Formula; System; Functional; Remark; Quadrupole coupling C_Q of ¹⁷O [MHz]; Field-gradient asymmetry η
a-InZnO (In:Zn = 2:1); "O atom (bonded to 4 In; 3.89 Å from the defect) at an O vacancy holding two H (charge +2; as one H on metal and a hydroxyl; the missing O was bonded to 2 In and 2 Zn; nearest metals Zn at 2.2 Å, In at 2.2 Å, Zn at 2.3 Å, In at 2.6 Å and In at 2.9 Å)"; r2SCAN; "such values missed their lab check; a learned potential made the glass; includes a lasting rearrangement of the glass; the sign means little, as η is near 1"; 1.15; 0.96